Computed values

When the (11-20) surface of Lu3Pd4 [R-3] is calculated with r²SCAN+rVV10, the surface energy per unit area is 1.65 J m-2.
When copper iron gallium oxide (Cu8FeGa7O16) [No. 1] is calculated with HSEsol, the E_form is -1.33 eV atom⁻¹.
When CaCoGe2O6 [C2/c] is calculated with r²SCAN+U, the magnetic moment per atom is 0.00 μB per atom.
We ran r²SCAN+rVV10 on Ba15MoP48 [P1] (remark: the magnetic order is undecided) and found that its magnetic moment per atom is 0.03 μB per atom.
We ran r²SCAN linear response on Fe3Ni4Al [I4/mmm] (transition: Curie) and found that its linear-response mean-field estimate of the Curie point is 1619 K, its Weiss constant θ from linear-response J_ij is 1552 K, its linear-response magnon bandwidth W is 412 meV and its linear-response spin-wave stiffness constant is 514 meV Å².
We ran r²SCAN+rVV10 on Hg2TeS [No. 122] and found that its modulus of rigidity is 13 GPa and its Young's modulus (Y) is 36 GPa.
We ran DFT-HSE06 on Ba2HfTiO6 [P4mm] and found that its calculated energy band gap is 4.05 eV. Experimentally, BaHf0.5Ti0.5O3 (alloy, amorphous) has an optical gap of 4.6 eV (film, direct allowed transition fit, spectroscopic ellipsometry).
When the (100) surface of molybdenum manganese silicide (Mo5Mn6Si8) [No. 62] is calculated with DFT-r2SCAN (remark: on (100), nearest to Mo), the ΔE‡_diss from H2(g) (r²SCAN) is 0.007 eV.
When Mg3Se2S [No. 9] is calculated with DFT-HSE06, the calculated lowest direct bandgap is 3.80 eV, the calculated E_gap with SO coupling is 3.70 eV, the mass density is 2.90 g/cm3 and the energy above the lowest-energy combination of other phases is 15 meV atom⁻¹.
When BaCaNdBiO6 [P-1] is calculated with DFT-r2SCAN, the V/N is 15.7 Å3/atom.
When Y3Tl intermetallic [No. 221] is calculated with DFT-r2SCAN, the mass density is 6.76 g/cm3, the energy above the lowest-energy combination of other phases is 65 meV atom⁻¹, the atomisation energy per atom is 3.86 eV atom⁻¹ and the Fermi-level density of states is 0.68 per eV per atom.
When Fe14CoGe [Cmmm] is calculated with DFT-r2SCAN, the largest local moment is 2.82 μB, the magnetisation μ_0M is 2.39 T, the abs((N_↑ − N_↓)/(N_↑ + N_↓)) at E_F is 39 % and the min(E_non-FM) − E_FM is 98 meV per magnetic atom.